Relaxed structures from a DFT study of the reaction PHC(CH3)3* → PH* + H* + CH2C(CH3)2(g) (β-hydride elimination; the group's β H atom goes to a surface As atom that is three or more bonds from its site) at two bonded surface atoms (Ga-PHC(CH3)3 and As-H) on otherwise clean GaAs(110)

They can include metastable forms and reference structures, such as a clean host or a free molecule. Learned potentials proposed many of the starting structures, and made any amorphous part.

A slab (As30C4Ga30H23P), relaxed in r2SCAN+rVV10 with the first 24 atoms held:
88
Lattice="11.9806 0 0 0 11.2954 0 0 0 27.5" pbc="T T F"
H 0 0.529 6.033
H 3.994 0.529 6.033
H 7.987 0.529 6.033
H 1.997 3.73 6
H 5.99 3.73 6
H 9.984 3.73 6
H 0 6.176 6.033
H 3.994 6.176 6.033
H 7.987 6.176 6.033
H 1.997 9.378 6
H 5.99 9.378 6
H 9.984 9.378 6
As 0 1.412 7.282
As 3.994 1.412 7.282
As 7.987 1.412 7.282
Ga 1.997 2.824 7.282
Ga 5.99 2.824 7.282
Ga 9.984 2.824 7.282
As 0 7.06 7.282
As 3.994 7.06 7.282
As 7.987 7.06 7.282
Ga 1.997 8.472 7.282
Ga 5.99 8.472 7.282
Ga 9.984 8.472 7.282
Ga 4.004 5.572 9.243
Ga 7.983 5.57 9.24
Ga 11.976 5.571 9.237
Ga -0.001 11.219 9.243
Ga 3.996 11.215 9.227
Ga 7.985 11.224 9.242
As 1.999 4.168 9.288
As 5.991 4.152 9.308
As 9.982 4.161 9.293
As 1.997 9.804 9.295
As 5.992 9.804 9.295
As 9.981 9.811 9.29
As 3.999 1.334 11.227
As 7.986 1.327 11.257
As 11.977 1.328 11.263
Ga 1.993 2.743 11.251
Ga 9.978 2.749 11.27
Ga 6.002 2.756 11.309
As 3.998 6.948 11.279
As 7.995 6.951 11.27
As 11.969 6.959 11.26
Ga 1.994 8.364 11.253
Ga 5.999 8.368 11.257
Ga 9.98 8.391 11.258
As 1.997 4.198 13.239
As 1.981 9.814 13.236
As 6.018 9.816 13.242
As 9.969 9.846 13.238
Ga 4 11.171 13.192
Ga 7.977 0 13.332
As 6.001 4.11 13.34
As 9.973 4.16 13.283
Ga 7.958 5.579 13.337
Ga 11.962 5.596 13.325
Ga 11.975 11.245 13.314
Ga 4.045 5.579 13.354
Ga 1.857 2.404 14.82
Ga 1.997 7.984 14.8
Ga 5.995 7.991 14.817
Ga 9.993 8.016 14.797
Ga 9.963 2.322 14.859
As 4.049 1.4 15.109
Ga 6.188 2.778 15.424
As 7.996 1.114 15.499
As 11.96 1.118 15.513
As 3.99 6.821 15.492
As 8.007 6.827 15.476
As 11.977 6.812 15.475
H 3.83 0.44 16.256
H 6.285 5.137 17.062
P 5.51 3.974 17.323
H 8.4 2.883 17.705
H 6.512 1.224 18.146
H 8.316 4.521 18.369
C 8.05 3.477 18.551
C 6.547 3.317 18.762
C 6.188 1.847 18.983
H 5.11 1.716 19.114
H 8.592 3.137 19.441
H 6.343 5.198 19.849
H 6.683 1.474 19.885
C 6.12 4.138 19.985
H 5.051 4.038 20.179
H 6.664 3.79 20.869

A slab (As30Ga30H15P), relaxed in r2SCAN+rVV10 with the first 24 atoms held:
76
Lattice="11.9806 0 0 0 11.2954 0 0 0 27.5" pbc="T T F"
H 0 0.529 6.033
H 3.994 0.529 6.033
H 7.987 0.529 6.033
H 1.997 3.73 6
H 5.99 3.73 6
H 9.984 3.73 6
H 0 6.176 6.033
H 3.994 6.176 6.033
H 7.987 6.176 6.033
H 1.997 9.378 6
H 5.99 9.378 6
H 9.984 9.378 6
As 0 1.412 7.282
As 3.994 1.412 7.282
As 7.987 1.412 7.282
Ga 1.997 2.824 7.282
Ga 5.99 2.824 7.282
Ga 9.984 2.824 7.282
As 0 7.06 7.282
As 3.994 7.06 7.282
As 7.987 7.06 7.282
Ga 1.997 8.472 7.282
Ga 5.99 8.472 7.282
Ga 9.984 8.472 7.282
Ga 4 5.57 9.222
Ga 7.992 5.568 9.233
Ga 0.002 11.221 9.239
Ga 3.994 11.205 9.221
Ga 7.983 11.213 9.241
As 9.988 4.141 9.31
As 1.995 4.162 9.298
As 5.992 4.151 9.286
Ga 11.969 5.577 9.251
As 1.987 9.807 9.299
As 5.992 9.804 9.307
As 9.986 9.817 9.288
As 3.991 1.276 11.249
Ga 1.994 2.703 11.245
Ga 6.013 2.666 11.209
As 3.993 7.041 11.182
As 7.986 7.013 11.219
As 0.019 1.269 11.296
As 8.003 1.273 11.289
Ga 9.993 2.7 11.28
As 11.946 6.995 11.273
Ga 1.969 8.401 11.287
Ga 6.01 8.459 11.349
Ga 9.962 8.45 11.294
As 6.001 4.155 13.099
Ga 4.062 5.579 13.1
As 1.998 4.194 13.199
Ga 7.971 5.587 13.193
Ga 4.073 11.09 13.23
As 9.963 4.16 13.252
Ga 11.962 5.573 13.287
As 9.928 9.901 13.319
As 2.037 9.695 13.385
Ga 0.029 11.186 13.377
Ga 7.824 0.066 13.468
As 6.028 9.688 13.466
Ga 1.76 2.434 14.814
Ga 10.161 8.02 14.801
Ga 9.834 2.381 14.888
Ga 2.077 7.739 14.922
As 3.961 1.444 15.061
As 4.329 6.759 15.226
As 7.981 7.048 15.182
Ga 5.846 3.114 15.269
As 11.855 1.162 15.519
As 0.015 6.668 15.53
As 7.745 1.437 15.606
Ga 6.027 8.759 16.018
H 8.367 6.009 16.22
H 3.881 0.601 16.311
P 4.452 4.761 16.527
H 5.395 5.322 17.434
